We ran r²SCAN on B4 Be2 Ge1 O28 Si5 Sr8 (space group P-4, no. 81) and found that its volume is 11.9 Å³/atom. When Ga4 Ge1 In4 Si1 Te8 (space group P-4, no. 81) (temperature: 600, bands: hse06, carriers: electrons, doping: 19) is calculated with strained cells' stresses (r2SCAN+rVV10), the longitudinal modulus, as AMSET was given it is 63 GPa. We ran AMSET without the carriers' screening of phonons (r2SCAN's bands fitted to HSE06's, with spin-orbit coupling) on Ag2 Cd1 Ge1 S4 (space group I-42m, no. 121) (temperature: 900, bands: hse06, carriers: holes, doping: 19) and found that its mobility of holes at 900 K by AMSET is 3 cm²/(V s), its mobility of holes at 900 K by AMSET along the second-best axis is 3 cm²/(V s), its share of polar phonons in the pure crystal's scattering of holes at 900 K is 88 %, its rate at which polar phonons scatter holes in the pure crystal at 900 K is 339.0 per ps, its mobility with 10¹⁹ holes per cm³ at 900 K by AMSET is 3 cm²/(V s) and its conductivity with 10¹⁹ holes per cm³ at 900 K by AMSET is 5 S/cm. We ran r2SCAN+rVV10 on PtI2 (platinum(II) iodide) (space group Pnnm, no. 58) (temperature: 300) and found that its lattice thermal conductivity in its best direction at 300 K by the Boltzmann equation in r2SCAN is 5.61 W/(m K), its mean lattice thermal conductivity with one isotope of each element at 300 K by the Boltzmann equation in r2SCAN is 2.11 W/(m K), its share of the heat-carrying phonons' scattering that is by four-phonon collisions at 300 K by the Boltzmann equation in r2SCAN is 28.7 %, its free path beyond which half of the heat is carried at 300 K by the Boltzmann equation in r2SCAN is 11.5 nm, its lattice thermal conductivity along a at 300 K by the Boltzmann equation in r2SCAN is 0.36 W/(m K) and its lattice thermal conductivity along b at 300 K by the Boltzmann equation in r2SCAN is 0.36 W/(m K). We ran the Boltzmann equation for a metal (r2SCAN, scaled by Ziman's formula, with PBEsol's spin-orbit correction) on Al1 B8 Hf1 Mg2 (space group P6/mmm, no. 191) (spin-orbit: if heavy) and found that its phonon-limited resistivity at 77 K by Ziman's formula in r2SCAN, with any correction for spin-orbit coupling is 0.32 μΩ cm. When Cr3 Ga1 Mn2 Se8 (space group R-3m, no. 166) is calculated with r²SCAN, the formation energy is -0.84 eV/atom. When N2 Na1 Re1 (space group P63/mmc, no. 194) is calculated with r²SCAN, the magnetic moment is 0.00 μB/atom. We ran linear response in r2SCAN on Pd3 Te4 (space group Fd-3m, no. 227) and found that its electron-phonon coupling λ is 0.45. We ran r2SCAN+rVV10 on Pd3As2Se8 (space group P-3m1) and found that its density is 5.30 g/cm³, its energy above competing phases is 111 meV/atom and its cohesive energy is 3.32 eV/atom. When OsOBr2 (space group Immm) is calculated with r2SCAN+rVV10, the magnetic moment is 0.00 μB/atom. In the lab, MoO2 (P21/c) shows a formation enthalpy of -143 kcal/mol (298 K). When distorted rutile molybdenum dioxide is calculated with r²SCAN, the formation energy is -1.91 eV/atom. When Co3 Ge5 Li3 Ni2 Ti5 (space group C2, no. 5) is calculated with r2SCAN's bands fitted to HSE06's (with spin-orbit coupling), the band gap of the bands used, in HSE06 with spin-orbit coupling, negative for an overlap is 1.34 eV.